Simulation summary

According to HSE06 on r2SCAN geometries, an O atom (bonded to 1 In and 3 Ga; to 1 In and 2 Ga without the defect; 2.72 Å from the defect) at interstitial H (charge -1; as H on metal; nearest metals Ga at 1.7 Å, Zn at 1.8 Å, Ga at 2.9 Å, Zn at 2.9 Å and Ga at 3.2 Å) in InGaZnO4 in the amorphous phase (remark: such values missed their lab check; a learned potential made the glass; usually not the lowest form at this charge) has a ¹⁷O quadrupolar coupling constant C_Q of -1.42 MHz.